Calculated properties

r2SCAN+rVV10 gives the band of the rock of CH3 bonded to N (mixed with the symmetric N-C stretch of CH3 bonded to N; the 5th highest in wavenumber of 5 such; one mode per cell) at the reacting site after the step O-H* + SiMe2(NMe2)2 → O-SiMe(NMe2)2* + CH4 on α-cristobalite SiO$_{2}$(101) slab bearing 4.9 single silanols (≡Si-OH) per square nanometer of surface (1.6 nm² cell) (remark: the product may have lower forms) a share of the assigned vibration in the band of 37 %.